Within r2SCAN meta-GGA, D019 Ni3Zr is found to have a crystallographic density D_x of 8.65 g/cc, an E_compound − E_competing phases of -32 meV per atom, an energy of cohesion of 5.35 eV/atom and an electronic density of states at the Fermi level N(E_F) of 0.33 per eV per atom. In experiments on it, the density is 8.3 g/cm³. Within DFT (PBE), GaRuMgLi (space group F-43m, cubic) is found to have a crystallographic density D_x of 5.70 g/cc, an E_compound − E_competing phases of 8 meV per atom, an energy of cohesion of 3.35 eV/atom and an electronic density of states at the Fermi level N(E_F) of 0.41 per eV per atom. SnCs2S3 (space group Cmcm, orthorhombic) was studied in r2SCAN+rVV10, at 0 K, by one route, where its P_s equals 0.0 μC/cm². Within r2SCAN meta-GGA, Al3CoSc3Ge2 (space group P-62m, hexagonal) is found to have a net spin moment of 0.00 μB/atom. TlSrLi2 (space group Fm-3m, cubic) was studied in r2SCAN meta-GGA, where its crystallographic density D_x equals 5.18 g/cc, its energy of cohesion equals 2.02 eV/atom and its electronic density of states at the Fermi level N(E_F) equals 0.749 per eV per atom. Rh3YC (space group Pm-3m, cubic) was studied in r2SCAN meta-GGA, where its flat-surface solar absorptance equals 47 %, its −Re(ε)/Im(ε) at a wavelength of 633 nm equals 0.00, its reflectance at 633 nm equals 51 %, its daylight transmittance at a film thickness of 10 nm equals 15 %, its difference in reflectivity between polarization directions at a wavelength of 633 nm equals 0 points and its intermediate-to-maximum principal plasma frequency ratio equals 1. SrMgF4 (space group Cmc21) was studied in r2SCAN meta-GGA, where its computed VBM–CBM gap equals 7.75 eV. cesium peroxide (space group Immm, orthorhombic) was studied in the Bethe-Salpeter equation (on r2SCAN's bands), where its BSE binding energy of the lowest singlet exciton equals 0.865 eV, its energy of the first bright exciton relative to the lowest singlet exciton equals 0.000 meV, its total oscillator strength of the lowest bright exciton equals 0.18 per nm³, its lowest bright exciton oscillator strength for optimally polarised light equals 0.5 per nm³ and its E(S_1) − E(T_1) equals 704.9 meV. Within r2SCAN meta-GGA, Au2PdNb (space group Pmmn, orthorhombic) is found to have a net spin moment of 0.00 μB/atom. Within DFT (PBEsol), Li3Pt3H4 (space group Pmmm) is found to have a ΔE_f of -0.47 eV/atom. tungsten aluminum boride (space group Cmcm, orthorhombic) was studied in DFT (PBEsol), where its λ⟨ω²⟩ equals 343 meV², its logarithmic average phonon frequency ω_log equals 23.9 meV and its superconducting thermodynamic critical field B_c at T = 0 K equals 0 mT. Within r2SCAN meta-GGA, dhcp iron monohydride (space group P63/mmc, hexagonal) is found to have a spin polarisation P of the electric current of 43 %, a minimum plasma frequency over all directions of 4.70 eV, a maximum directional plasma frequency ω_p,max of 6.26 eV, a resistivity × mean free path (ρλ) of 8.7 10⁻¹⁶ Ω m², a ρ_0λ along the optimal transport axis of 7.4 10⁻¹⁶ Ω m² and a resistivity–mean free path product along the least favorable axis of 9.5 10⁻¹⁶ Ω m². Pt2ScTe6 (space group P-3m1) was studied in rev-vdW-DF2, where its volume equals 26.5 Å³ per atom. Within r2SCAN+rVV10, Bi5PbAg2Rb8 (space group P1, triclinic) is found to have a maximum magnetic moment on an individual atom of 0.12 μB, a μ_0M of 0.01 T, an absolute value of the spin polarization at E_F of 70 % and a ferromagnetic stabilization energy relative to the lowest competing magnetic order of 10.9 meV per magnetic atom. Within r2SCAN+D4, Zr2COI2 (space group P2/c, monoclinic) is found to have a ΔE_f of -1.65 eV/atom. Na16O7 (space group Fm-3m, cubic) was studied in r2SCAN meta-GGA, where its volume equals 15.2 Å³ per atom.